Q: What does HISS + transition-state theory with a kT/h prefactor give for vacant O site near the boundary between non-crystalline La2O3 and non-crystalline SiO2 (1.2 Å into the amorphous SiO2 from interface 1, total charge 0, reaction: Si-Si + HF → Si-F + H-Si) (remark: one path at one site in one model; may include a change elsewhere in the stack; not checked against measurements)?
A: The lg(k_f/s⁻¹), ZPE-corrected, at 125 °C is -6.9 and the lg(k_f/s⁻¹), ZPE-corrected, at 400 °C is 1.4.